Simulation summary

Calculations on an In atom (bonded to 6 O; 2.99 Å from the defect) at interstitial H (charge -1; as H on metal; nearest metals In at 1.9 Å, In at 2.1 Å, Ga at 2.8 Å, In at 3.0 Å and Ga at 3.0 Å) in amorphous multicomponent oxide with In, Ga and Zn cations in a mole ratio of 1:4:1 with LAK on r2SCAN geometries (remark: such values missed their lab check, which had only other elements; a learned potential made the glass; usually not the lowest form at this charge) yield a quadrupole coupling C_Q of ¹¹⁵In of -178 MHz. Calculations on yttrium on the titanium site in rutile O2Ti (P4_2/mnm) (net spin moment: 1 μB for charge 0, 0 μB for charge -1) with DD-r2SCAN (remark: depends on the cell's size; such barriers missed their lab check, and real ones can be far lower) yield a classical capture barrier from the configuration-coordinate curves (electron capture at charge 0) of 0.65 eV. With r²SCAN, we obtain for Cl trapped at a vacancy of Mo in MoN (Pnma) (remark: not checked against measurements; the small cell strains the interstitial, raising its energy) a log10 of the vacancies per host atom needed to trap half of the Cl (100 °C) of -29.1, a log10 of the vacancies per host atom needed to trap half of the Cl (400 °C) of -16.3 and a log10 of the vacancies per host atom needed to trap half of the Cl (800 °C) of -10.4. With ωB97M-V/SMD//B3LYP-D4 with 12 explicit outer waters and a learned potential's vibrations, we obtain for the aqueous conversion of [La(C2H5O7P2)(H2O)5] (dodecahedral, singlet, ligand bound by 3 phosphoryl O, protonated at alcohol O and phosphoryl O) to [La(C2H5O7P2)(H2O)6] (square antiprismatic, singlet, ligand bound by 2 phosphoryl O, protonated at alcohol O and phosphoryl O) (balanced by liquid water; ligand, in any protonation state: 1-hydroxyethane-1,1-diphosphonate) (remark: not checked against measurements; unsure by about 10 kJ/mol) a standard Gibbs energy change at 25 °C of 1.0 kJ/mol. With HSE, we obtain for the titanium–scandium complex (Ti_Mg–Sc_Mg) in MgO (Fm-3m) (most favourable atomic arrangement for each defect charge) (remark: the supercell may bias an open shell's anisotropy; not checked against measurements) a lowest principal value of the elastic dipole (positive if it expands the crystal) (charge +1, Fermi level at the valence band top) of 5.6 eV, a middle principal value of the elastic dipole (positive if it expands the crystal) (charge +1, Fermi level at the valence band top) of 7.7 eV and a highest principal value of the elastic dipole (positive if it expands the crystal) (charge +1, Fermi level at the valence band top) of 9.4 eV. Calculations on amorphous indium gallium zinc oxide (In:Ga:Zn = 1:3:6 in atomic ratio) with interstitial oxygen (at a site where it relaxes in charge state 0 to a peroxide ion, with O–Zn bonds of 1.92, 1.95 and 2.24 Å on one O and 1.98 and 2.10 Å on the other) with HSE06 (relaxed in HSE06) (remark: a learned potential made the glass; not checked against measurements, and a related check on crystals missed; the RPA puts such levels lower in energy; one site in one model; includes a lasting rearrangement of the glass) yield a transition level below conduction band (0/-2) of 1.45 eV. With r²SCAN, we obtain for P trapped at a vacancy in W (Pm-3n) (most stable of the nonequivalent W vacancy sites, P neighboring 10 W) a Bader charge of P of -0.88 e and a Bader volume of P of 15.4 Å³. With r2SCAN molecular dynamics, we obtain for one impact of a neutral 35 eV Ar atom on amorphous Si3N4 bearing fluorine and NH in a rearranged geometry (θi = 0°, aim point 0.1 Å off the centre of the largest gap between the top atoms, impact parameters 0.24 Å to H (1.7 Å below the top) and 0.37 Å to N (2.5 Å below the top), T = 0 K, depth zero at the host's topmost atom and positive inward) (remark: one trajectory, not a mean; a learned potential made the glass) a kinetic energy of the slab (at 1 fs) of 0.00 eV, a kinetic energy of the slab (at 6 fs) of 0.00 eV, a kinetic energy of the slab (at 11 fs) of 0.04 eV, a kinetic energy of the slab (at 16 fs) of 1.76 eV, a kinetic energy of the slab (at 21.5 fs) of 8.13 eV and a kinetic energy of the slab (at 22.5 fs) of 9.84 eV. Calculations on vacancy-assisted indium migration in AlSc (Pm-3m) (starting from In_Sc + V_Sc, lowest-energy pair with In moved to the Al site) with RPBE on r2SCAN geometries (remark: the same calculation in r2SCAN missed its lab check; the whole cell distorts, so it may depend on the cell's size; an upper bound) yield an activation energy of diffusion at a fixed vacancy concentration of 1.14 eV. With optB86b-vdW on r2SCAN geometries, we obtain for vacancy-assisted cadmium migration in NNb2 (P-31m) (Nb-site substitutional–vacancy pair, vacancy also on the Nb site) (remark: not checked against measurements; activation energies built on it missed their lab check) a migration barrier (within the (001) plane) of 3.35 eV, a upper bound on the migration barrier (in all three dimensions) of 3.72 eV and a top of the highest hop in which the guest moves (above the lowest guest-vacancy pair) of 0.90 eV. With harmonic transition-state theory on r2SCAN+rVV10//rev-vdW-DF2, we obtain for HCl* → Cl* + H* bond scission on Si-terminated NiSi2 (111) pre-covered with 9.5 Cl nm⁻² (cell cross-section 1.15 nm^2) (remark: the same calculation in rev-vdW-DF2 missed its lab check on clean surfaces' barriers; the surface itself rearranges; the layer rearranges into a higher form than its reference, and a lower one may exist) a log10 of the forward rate constant in s⁻¹ (200 °C) of -2.4, a log10 of the forward rate constant in s⁻¹ (300 °C) of 0.0, a log10 of the forward rate constant in s⁻¹ (400 °C) of 1.7, a log10 of the backward rate constant in s⁻¹ (300 °C, per site at unit coverages) of 1.0 and a log10 of the reaction probability per collision from the gas (300 °C, if the layer doesn't block it) of -12.4. Calculations on the third transition state in the aqueous cleavage of the Si-N bond of Si(NHSiH3)(NH2)2-NHSiH3 (a cluster model of silicon nitride) by OH⁻ with N(CH3)4⁺ (3 further explicit waters, etchant at 1 mol/L, its parts already together, associative path; at this point: Si-N breaks) with B3LYP-D4/C-PCM yield a Si-N distance (bond to the leaving group) of 2.420 Å and a magnitude of the imaginary frequency of 90 cm-1. With PBEsol on r2SCAN geometries, we obtain for the recoil ejection of F from the surface of hydroxylated monoclinic HfO2(001), with 7.6 bridging OH per nm², then modified (added HF: 0.9 per nm²) (kick along the outward normal to the F atom, which has 1 F-Hf bond to the surface and lies 0.08 Å below the highest atom, 1.06 nm² cell at 0 K) (remark: not checked against measurements) a frozen-atom removal energy (to take neutral F far away with every atom frozen) of 7.39 eV. Calculations on the reaction Ni(EtCp)2* → Ni(EtCp)* + (EtCp)* on Al-terminated Ni2Al3(10-11) with r2SCAN+rVV10//rev-vdW-DF2 (remark: this method puts whole depositions too far uphill) yield a reaction energy (each species adsorbed separately) of -3.41 eV. Calculations on the band of the skeletal bend at C bonded to three C and Ru (the 2nd highest in wavenumber of 4 such; one mode per cell) at the reacting site after the step Ru(EtCp)2 → C14H17Ru* + H* (Ru(EtCp)2 dissociates at a C-H bond of an ethyl's CH3) on Ir(111) with fcc-site O at one-quarter-monolayer coverage in a (2×2) arrangement (supercell cross-section 1.0 nm²) with r2SCAN+rVV10 (remark: not checked against measurements; the product may have lower forms) yield an infrared intensity (per cell, field normal to the surface) of 0.0 km/mol. Calculations on gaseous PH2(hmds) (name: (bis(trimethylsilyl)amino)phosphine) with G0W0@ωB97X-D3(BJ)//ωB97X-D3(BJ) yield a binding energy of occupied level 13 (counted from the highest, with levels of like energy grouped) of 15.3 eV, a binding energy of occupied level 14 (counted from the highest, with levels of like energy grouped) of 16.6 eV and a binding energy of occupied level 15 (counted from the highest, with levels of like energy grouped) of 19.5 eV. Calculations on CoCp2 adsorbed on bare bixbyite Y2O3(111) (intact molecule, surface coverage 0.52 nm^-2) with r2SCAN+rVV10 (remark: not checked against measurements; partly dissociated, with a bond stretched by over 18%) yield an adsorption energy (negative if bound) of -1.30 eV. Calculations on a recoiling Si atom in Si2N2O (sinoite structure, axes c < b < a, bonded to 3 N and 1 O, 200-atom cell at 0 K, kicked about 3° off [001], 12° from pointing at a bonded neighbour, on a line that passes 0.2 Å from the Si atom 4.8 Å ahead) with r2SCAN molecular dynamics (remark: this method missed its lab check in oxides) yield a threshold displacement energy (for any lasting damage) of 21.6 eV and a threshold displacement energy (for a Frenkel pair, not necessarily of the struck atom) of 21.6 eV. With r2SCAN+rVV10//rev-vdW-DF2, we obtain for the reaction Ru(acac)2(CO)2* + H* → Ru(acac)(CO)2* + Hacac* on Al/Ru-terminated RuAl(110) (Hacac: acetylacetone (enol), acac: acetylacetonate) (remark: the same calculation in rev-vdW-DF2 missed its lab check; the energy of spin polarization is rev-vdW-DF2's; the saddle is only one stage's, and another may be higher; DFT didn't follow the whole path; the slab's lower magnetic state isn't used) an activation barrier from the separately adsorbed reactants of 2.50 eV. With HSE06 on r2SCAN geometries, we obtain for an O atom (bonded to 1 In and 2 Ga; 2.31 Å from the defect) at an O vacancy (charge +2; the missing O was bonded to 3 In and 1 Ga; nearest metals In at 2.4 Å, Ga at 2.5 Å, In at 2.5 Å, In at 2.6 Å and Ga at 3.3 Å) in amorphous In-Ga oxide (In:Ga = 2:1) (remark: such values missed their lab check; a learned potential made the glass; includes a lasting rearrangement of the glass; the sign means little, as η is near 1) a quadrupole coupling C_Q of ¹⁷O of 4.08 MHz. With PBEsol on r2SCAN geometries, we obtain for indium in an interstitial position in MoSi2 (I4/mmm) (remark: not checked against measurements; may not be converged with the cell's size; a lower, disordered structure isn't counted; it pushes an atom of Si off its site) a solution energy (against bulk In) of 7.24 eV. Calculations on a missing oxygen atom with 2 added hydrogen atoms near the GaN(0001)/Al2O3 interface (a-Al2O3/GaN(0001) Ga-face, interface 1, 1.1 Å into the a-Al2O3) with r²SCAN (remark: one site in one model; a metastable level in HSE06; the passivant doesn't stay bonded at the defect; includes a wider rearrangement of the stack; the same calculation in HSE06 missed its lab check) yield a transition level above valence band of GaN (+4/+3) of 1.18 eV. With DD-PBE0 on HSE06 geometries, we obtain for W on Ti's site in tetragonal SrTiO3 (I4/mcm) (charge +1, spin 1/2, about C1 symmetry, nucleus: Ti with 6 O at 1.89 to 2.00 Å, 3.92 Å from the atom with the most spin) (remark: hardly checked against measurements for such a metal; some of the distortion may be the host's own; the orbital term is left out, and may be large) an axial ⁴⁷Ti hyperfine coupling b (A∥ = a + 2b) of 1.45 MHz. Calculations on the etch step *Zn + *OH + HF(g) + HF(g) → *Zn-F + HF(g) + H2O(g) (HF turning OH into H2O, with a second HF as the proton's relay) on wurtzite ZnO(0001) carrying 5.6 bridging OH groups per nm² (supercell cross-section 1.08 nm²) with rev-vdW-DF2//r2SCAN+rVV10 (remark: not checked against measurements; the polar slab has an unscreened field; the product is barely a minimum) yield a reaction energy (from the separated reactants to the adsorbed products, before desorption) of -2.28 eV and a desorption energy of both gaseous products of 1.91 eV.